| formula | space group | system | theory | remark | result |
|---|---|---|---|---|---|
| monoclinic PtSeS | Pm | Pm order with 46% unlike pairs | LDA | doubtful: it includes the strain energy of another functional's geometry | E_rel (reference: P2/m ordering, 67% unlike pairs) 9.662 meV atom⁻¹ |
| WCo7 | Fm-3m | +1% biaxial strain in the (001) plane | LDA | - | magnetic moment per atom 0.84 Bohr magnetons per atom |